{"formula": "AlTi2Hf(001) surface", "sg": "Cmcm", "xc": "r2SCAN", "surface energy [J/m2]": 1.91}
{"formula": "In2NiLu(041) surface", "sg": "Cmcm", "case": "nonmagnetic calculation", "xc": "r2SCAN", "vacuum work function [eV]": 3.90}
{"formula": "RhAuIn3", "sg": "P3m1", "xc": "r2SCAN", "net magnetic moment μ [μB/atom]": 0.00}
{"formula": "MgLiB3C3", "sg": "R-3c", "xc": "HSE06", "computed energy gap [eV]": 1.37}
{"formula": "Mo3Ta4C8", "sg": "I4/mmm", "xc": "r2SCAN", "volumetric mass density [g/cc]": 10.90, "energy relative to competing phases [meV atom⁻¹]": 299, "atomization energy per atom [eV/atom]": 7.44, "density of states at the Fermi level [per eV per atom]": 0.44}
{"formula": "Lu2BiO2", "sg": "I4/mmm", "xc": "a learned potential, at 300 K with vibrations, on a structure that the potential relaxed and DFT didn't", "vibrationally corrected equilibrium volume at 300 K (machine learning interatomic potential) [Å³/atom]": 18.86}
{"formula": "Al10Ga2BeZn5O24", "sg": "C2", "xc": "derived from a search for surface states (r2SCAN)", "remark": "may differ on a face or cut of like energy", "bulk bandgap retention at the surface with a semilocal functional [%]": 88}
{"formula": "IrSnGaPdTe2", "sg": "P2_1/c", "xc": "r2SCAN+rVV10", "net magnetic moment μ [μB/atom]": 0.00}